Calculated properties

We ran PBEsol on S-for-Al substitution at the CSL interface of NiAl(110) and 3C-SiC(111) (Si-terminated) (one solute atom per 1.16 nm², matched at 10:14 surface cells, rotated by 10.9°, SiC strained by 1.4% and -0.6%) (remark: the same calculation in r2SCAN missed its lab check; an idealized interface, with no sites tried inside the SiC) and found that its effect of solute on work of separation, per solute atom, Rice-Wang (positive = cohesion-enhancing, negative = embrittling), NiAl-side fracture surface carrying the solute is -0.01 eV.
We ran PBEsol on F solute at the Σ9(221)[11̄0] STGB in fcc Cu (one solute atom per 0.77 nm²) (remark: only its sign in r2SCAN was checked against measurements) and found that its effect of solute on work of separation, per solute atom, Rice-Wang (positive = cohesion-enhancing, negative = embrittling), ground-state solute site on either fracture surface is -2.11 eV.
When W on the Al sublattice at the Σ5 (210)[001] symmetric tilt GB of Cu3Au-type Al₃Sc (one solute atom per 1.12 nm²) is calculated with r2SCAN (remark: not checked against measurements), the effect of solute on work of separation, per solute atom, Rice-Wang (positive = cohesion-enhancing, negative = embrittling), ground-state solute site on either fracture surface is 0.51 eV, the change in work of separation per unit area (solute at its most stable site on either fracture surface) is 0.07 J m-2 and the energy to transfer the solute from a substitutional site in bulk Al₃Sc to its most stable site on either fracture surface is -0.33 eV.
We ran RPBE on Si at the Cu/SiO₂ coincidence phase boundary, (111) plane of Cu against the O-terminated (0001) plane of α-quartz SiO₂ (one solute atom per 0.66 nm², matched at 4:1 surface cells, rotated by 0°, SiO2 strained by 2.8% and 2.8%) (remark: the same calculation in r2SCAN missed its lab check; an idealized interface, with no sites tried inside the SiO2; the conductor would break within itself first; the bare oxygen-rich face may have a lower form) and found that its Rice-Wang strengthening energy per solute atom (positive = strengthening, negative = embrittling), solute remaining on the Cu surface is 1.35 eV.
When Mn replacing Cu at the (211) twin in θ CuAl₂ (one solute atom per 0.74 nm²) is calculated with RPBE (remark: not checked against measurements), the effect of solute on work of separation, per solute atom, Rice-Wang (positive = cohesion-enhancing, negative = embrittling), ground-state solute site on either fracture surface is -0.09 eV.
We ran PBEsol on interstitial F at the coincidence interface of Si-terminated CoSi2(111) with β-Si3N4(0001) (one solute atom per 0.49 nm², matched at 4:1 surface cells, rotated by 0°, Si3N4 strained by -1.2% and -1.2%) (remark: the same calculation in r2SCAN missed its lab check; an idealized interface, with no sites tried inside the Si3N4; the fracture surfaces are metastable; includes a transfer of charge that parted faces wouldn't have) and found that its effect of solute on work of separation, per solute atom, Rice-Wang (positive = cohesion-enhancing, negative = embrittling), Si₃N₄-side fracture surface carrying the solute is -1.97 eV.
We ran r2SCAN on Ti substituting for Ru at the Σ3 (111)[1-10] symmetric tilt grain boundary in CsCl-type RuAl (one solute atom per 0.62 nm²) (remark: not checked against measurements; the fracture surfaces are metastable) and found that its effect of solute on work of separation, per solute atom, Rice-Wang (positive = cohesion-enhancing, negative = embrittling), ground-state solute site on either fracture surface is -1.63 eV, its change in work of separation per unit area (solute at its most stable site on either fracture surface) is -0.42 J m-2 and its energy to transfer the solute from a substitutional site in bulk RuAl to its most stable site on either fracture surface is -2.31 eV.
When C at the CSL interface of Rh(111) with two graphene layers (one solute atom per 0.81 nm², matched at 13:16 surface cells, rotated by 13.9°, graphene strained by -1.6% and -1.6%) is calculated with RPBE+D4 (remark: the same calculation in r2SCAN missed its lab check; an idealized interface, with no sites tried inside the graphene), the Rice-Wang strengthening potency per solute atom for solute remaining on graphene after fracture (negative for an embrittler) is 5.59 eV.